DFT results

Within DFT-PBEsol, Mg1 Mn2 Te3 (P-3m1) (lattice fixed to that of CdMn2Te3) is found to have a largest atomic spin magnetic moment of 4.115 μB.
ferroelectric LiTaO3 (+1.2% (11-20) biaxial strain) was studied in vdW-DF-cx (remark: doubtful), where its directionally averaged hole effective mass (harmonic mean) equals 1.984 m₀.